Computed values

an isolated pair of neutral Ni and Nb atoms, lowest electronic state found / scalar-relativistic r2SCAN / highest occupied orbital energy (1.2 Å apart): -3.48 eV / highest occupied orbital energy (1.3 Å apart): -3.39 eV / highest occupied orbital energy (1.4 Å apart): -3.30 eV / highest occupied orbital energy (1.5 Å apart): -3.24 eV / highest occupied orbital energy (1.6 Å apart): -3.75 eV / highest occupied orbital energy (1.8 Å apart): -3.75 eV
an isolated pair of neutral Zn and Cs atoms, lowest electronic state found / scalar-relativistic r2SCAN / highest occupied orbital energy (0.3 Å apart): -2.32 eV / highest occupied orbital energy (0.35 Å apart): -2.35 eV / highest occupied orbital energy (0.4 Å apart): -1.74 eV / highest occupied orbital energy (0.45 Å apart): -3.69 eV / highest occupied orbital energy (0.5 Å apart): -3.95 eV / highest occupied orbital energy (0.6 Å apart): -2.79 eV
isolated neutral Ca–Sc atom pair, most stable electronic state found / scalar-relativistic r2SCAN / highest occupied orbital energy (1.1 Å apart): -3.80 eV / highest occupied orbital energy (1.2 Å apart): -3.16 eV / highest occupied orbital energy (1.3 Å apart): -2.68 eV / highest occupied orbital energy (1.4 Å apart): -2.37 eV / highest occupied orbital energy (1.5 Å apart): -2.17 eV / highest occupied orbital energy (1.6 Å apart): -2.07 eV
isolated neutral Se–Pd atom pair, most stable electronic state found / scalar-relativistic r2SCAN (remark: the basis may hold a barely bound electron too tightly) / highest occupied orbital energy (0.35 Å apart): -0.31 eV
an isolated pair of neutral As and Kr atoms, lowest electronic state found / scalar-relativistic r2SCAN / highest occupied orbital energy (0.3 Å apart): -2.70 eV / highest occupied orbital energy (0.35 Å apart): -3.07 eV / highest occupied orbital energy (0.4 Å apart): -2.23 eV / highest occupied orbital energy (0.45 Å apart): -2.29 eV / highest occupied orbital energy (0.5 Å apart): -3.97 eV / highest occupied orbital energy (0.6 Å apart): -3.74 eV
isolated neutral Ti–Cd atom pair, most stable electronic state found / scalar-relativistic r2SCAN / highest occupied orbital energy (0.7 Å apart): -3.82 eV / highest occupied orbital energy (0.8 Å apart): -3.84 eV / highest occupied orbital energy (0.9 Å apart): -3.90 eV / highest occupied orbital energy (1 Å apart): -4.21 eV / highest occupied orbital energy (1.1 Å apart): -4.19 eV / highest occupied orbital energy (1.2 Å apart): -4.02 eV
isolated neutral Pd–La atom pair, most stable electronic state found / scalar-relativistic r2SCAN / highest occupied orbital energy (1.4 Å apart): -2.66 eV / highest occupied orbital energy (1.5 Å apart): -2.65 eV / highest occupied orbital energy (1.6 Å apart): -2.61 eV / highest occupied orbital energy (1.8 Å apart): -3.03 eV / highest occupied orbital energy (2 Å apart): -3.08 eV / highest occupied orbital energy (2.2 Å apart): -3.13 eV
isolated neutral Sc–Xe atom pair, most stable electronic state found / scalar-relativistic r2SCAN / highest occupied orbital energy (0.25 Å apart): -4.26 eV / highest occupied orbital energy (0.3 Å apart): -5.65 eV / highest occupied orbital energy (0.35 Å apart): -4.93 eV / highest occupied orbital energy (0.4 Å apart): -4.85 eV / highest occupied orbital energy (0.45 Å apart): -4.86 eV / highest occupied orbital energy (0.5 Å apart): -4.20 eV
isolated neutral Y–Cs atom pair, most stable electronic state found / scalar-relativistic r2SCAN / highest occupied orbital energy (1.4 Å apart): -3.19 eV / highest occupied orbital energy (1.5 Å apart): -3.20 eV / highest occupied orbital energy (1.6 Å apart): -2.75 eV / highest occupied orbital energy (1.8 Å apart): -2.71 eV / highest occupied orbital energy (2 Å apart): -2.77 eV / highest occupied orbital energy (2.2 Å apart): -2.79 eV
isolated neutral O–O diatomic system, most stable electronic state found / scalar-relativistic r2SCAN / highest occupied orbital energy (0.3 Å apart): -4.06 eV / highest occupied orbital energy (0.35 Å apart): -3.53 eV / highest occupied orbital energy (0.4 Å apart): -3.35 eV / highest occupied orbital energy (0.45 Å apart): -3.23 eV / highest occupied orbital energy (0.5 Å apart): -3.12 eV / highest occupied orbital energy (0.6 Å apart): -2.62 eV
isolated neutral Se–In atom pair, most stable electronic state found / scalar-relativistic r2SCAN (remark: the basis may hold a barely bound electron too tightly) / highest occupied orbital energy (0.4 Å apart): -0.60 eV
isolated neutral Ar–Cd atom pair, most stable electronic state found / scalar-relativistic r2SCAN / highest occupied orbital energy (1.3 Å apart): -3.82 eV / highest occupied orbital energy (1.4 Å apart): -3.83 eV / highest occupied orbital energy (1.5 Å apart): -3.87 eV / highest occupied orbital energy (1.6 Å apart): -3.95 eV / highest occupied orbital energy (1.8 Å apart): -4.17 eV / highest occupied orbital energy (2 Å apart): -4.44 eV